First-principles data

When the gas-phase reaction WO2(OH)2 → WO2(OH) + OH is calculated with r²SCAN-D4//PBE0-D3(BJ) (remark: not checked against measurements), the bond dissociation enthalpy, ΔH_298 is 493.3 kJ/mol.
We ran r²SCAN-D4//PBE0-D3(BJ) on the gas-phase reaction Ir(C5Me5)(chd) → Ir(chd) + C5Me5 (chd: 1,3-cyclohexadiene) (remark: not checked against measurements) and found that its bond dissociation enthalpy, ΔH_298 is 487.0 kJ/mol.
When the gas-phase reaction Hf(nPr)4 → Hf(nPr)3 + nPr is calculated with r²SCAN-D4//PBE0-D3(BJ) (remark: not checked against measurements), the bond dissociation enthalpy, ΔH_298 is 296.0 kJ/mol.
When the gas-phase reaction SnH3Et → SnH3 + Et is calculated with CCSD(T)//PBE0-D3(BJ), the bond dissociation enthalpy, ΔH_298 is 271.9 kJ/mol.
We ran r²SCAN-D4//PBE0-D3(BJ) on the gas-phase reaction Pt(C5Me5)Me3 → PtMe3 + C5Me5 (remark: not checked against measurements) and found that its bond dissociation enthalpy, ΔH_298 is 278.0 kJ/mol.
We ran PBE0-D3(BJ) on the gas-phase reaction Fe(chd)(CO)3 → Fe(CO)3 + chd (chd: 1,3-cyclohexadiene) (remark: not checked against measurements) and found that its bond dissociation enthalpy, ΔH_298 is 227.9 kJ/mol and its reaction entropy at 298 K and 1 bar is 226 J/(mol K).
When the gas-phase reaction SeMe(SiMe3) → SeMe + SiMe3 is calculated with ωB97M-V//PBE0-D3(BJ), the bond dissociation enthalpy, ΔH_298 is 330.8 kJ/mol, the reaction free energy at 298 K and 1 bar is 283 kJ/mol, the reaction free energy at 500 K and 1 bar is 249 kJ/mol and the reaction free energy at 700 K and 1 bar is 216 kJ/mol.
We ran ωB97M-V//PBE0-D3(BJ) on the gas-phase reaction AsMe2Et → AsMe2 + Et and found that its bond dissociation enthalpy, ΔH_298 is 258.2 kJ/mol, its reaction free energy at 298 K and 1 bar is 203 kJ/mol, its reaction free energy at 500 K and 1 bar is 165 kJ/mol and its reaction free energy at 700 K and 1 bar is 128 kJ/mol.